Computed values

According to HISS, MgAgNiAl in F-43m has a theoretical energy band gap of 0.00 eV. At the PBEsol+DMFT level, NbLiCu4 in F-43m shows a largest persistent d-electron local moment in the paramagnet of 0.441 Bohr magnetons, a largest instantaneous d-shell magnetic moment of 1.926 Bohr magnetons and a quasiparticle mass enhancement of 1.175. According to AM05, ordered Sc0.5In0.5N in P3m1 (-1.5% uniaxial strain along [1-100]) has a strain energy per atom of 1.469 meV per atom and a σ_uniaxial (tensile > 0) of -2.037 GPa. According to DFT (PBEsol), Mg2SiO4 in I-42d has a ΔE_f of -2.83 eV/atom. When Mg2SiO4 (forsterite, Pnma) is measured, the formation enthalpy is -2178 kJ/mol (298 K). According to DFT (PBEsol), GaAl2BSb4 in R3m has a θ_D^el of 286.5 K. According to DFT (r2SCAN), In2Al2AsP3 in P-4m2 has a volume per atom of 23.6 Å³/atom. According to revTPSS, Ca4PoTe3 in Pm-3m has a theoretical energy band gap of 1.56 eV. According to DFT (LDA), ordered Ge0.375Sn0.625 in P-43m has a DOS within ~0.2 eV of E_F of 0.063 states/eV per atom. At the HSEsol+SOC level, Sr2Ag3In in Cm shows a theoretical energy band gap of 0.00 eV. At the DFT (r2SCAN) level, AlBN2 in R3m shows a volume per atom of 8.2 Å³/atom. According to HISS, SnSi4O9 in C2 has a theoretical energy band gap of 4.87 eV. According to DFT (r2SCAN), Ca2CuO2Br in R-3m has a minimum optical phonon frequency ω_min at the Γ point (imaginary modes negative) of 84.32 cm-1, a κ_l,avg (300 K) of 5.929 W/mK, a lattice thermal conductivity perpendicular to the c axis at room temperature of 6.426 W/mK, a c-axis κ_lat at room temperature of 4.935 W/mK and a mean κ_lat of the monoisotopic crystal at room temperature of 6.033 W/mK. According to DFT (PBEsol), Na2PbSnCl6 in R3 has a direction-averaged optical dielectric constant of 3.775, an orientationally averaged refractive index in the long-wavelength limit of 1.943 and an optical anisotropy Δn (n_e − n_o) of -0.001. According to DFT (r2SCAN), W2O2IBr3 in P1 has a DOS within ~0.2 eV of E_F of 0.269 states/eV per atom. At the DFT (r2SCAN) level, Cu2NiSiSe2Te2 in C2 shows a volume per atom of 22.5 Å³/atom. According to hybrid DFT (HSE06), C54 TiGe2 in Fddd (+1% biaxial strain in the (001) plane, other dimensions held) has a minimum optical phonon frequency ω_min at the Γ point (imaginary modes negative) of 90.62 cm-1. At the DFT (r2SCAN) level, In2AlAs3 in Imm2 (on the lattice of In2AlP3) shows a theoretical minimum direct band gap of 1.448 eV. According to optPBE-vdW, Sc3In2GaN6 in P3m1 has a volume per atom of 14.7 Å³/atom. At the hybrid DFT (HSE06) level, V5Pt in Cmmm shows a minimum optical phonon frequency ω_min at the Γ point (imaginary modes negative) of 140.2 cm-1. According to DFT (PBEsol), TaV3Si2C2 in P3m1 has a ΔE_f of -0.61 eV/atom. According to AM05, ScInCdSe3 in Cmcm has a ΔE_f of -0.87 eV/atom. At the DFT (r2SCAN) level, Ga3In2As4Sb in Cm shows a ΔE_f of -0.37 eV/atom. At the mBJ level, InAlO3 in R3c shows a hole effective mass (harmonic mean over directions) of 2.992 m_e. According to LAK, tetragonal MoO2 has a DOS within ~0.2 eV of E_F of 0.201 states/eV per atom, a spin polarization P close to the Fermi level of 100 % and a max. atomic spin moment m_s of 1.892 Bohr magnetons. According to DFT (PBEsol), Ta3MoGe2C2 in P3m1 has a single-crystal elastic constant C33 of 315.6 GPa, a single-crystal elastic constant C44 of 183.8 GPa, a Poisson's ratio (Voigt–Reuss–Hill average) of 0.294, a polycrystalline longitudinal sound velocity of 5.526 km/s, a polycrystalline transverse sound velocity of 2.983 km/s and a θ_D^el of 414.4 K. At the DFT (PBEsol) level, MgYCu2 in Fm-3m shows a ΔE_f of -0.18 eV/atom. At the PET-OMat-S (machine-learned potential) level, V2AuC in R-3m shows a minimum optical phonon frequency ω_min at the Γ point (imaginary modes negative) of 75.51 cm-1. According to r²SCAN-L, MoRh2 in Immm has a ΔE_f of -0.16 eV/atom. At the PET-MAD-S 1.6 (machine-learned potential) level, CaZnGe in P63/mmc shows a ΔE_f of -0.64 eV/atom. According to hybrid DFT (HSE06), CaMgGa3 in I-4m2 has a single-crystal elastic constant C33 of 131.9 GPa, a single-crystal elastic constant C44 of 43.30 GPa, a Poisson's ratio (Voigt–Reuss–Hill average) of 0.191, a polycrystalline longitudinal sound velocity of 5.001 km/s, a polycrystalline transverse sound velocity of 3.091 km/s and a θ_D^el of 367.8 K. According to rev-vdW-DF2, Hf2ZnGa in P4/mmm has a DOS within ~0.2 eV of E_F of 0.734 states/eV per atom and an average electron speed at the Fermi level of 3.642 10⁵ m/s. According to vdW-DF2, Ca2HgZnTe4 in R3m (remark: doubtful: the gap is so narrow that the bands may be inverted) has a hole effective mass (harmonic mean over directions) of 0.123 m_e.